Computed values

With PBE, we obtain for AlFe2Co3 [P-3m1] (remark: doubtful: it includes the strain energy of another functional's geometry) an energy relative to the composition-weighted average of FeCo and AlCo in their Pm-3m forms of -8.810 meV/atom.